Computed values

2H-MoS2; DD-PBE0; calculated largest Eg near the Fermi energy 1.294 eV; calculated energy gap between occupied and unoccupied states 1.294 eV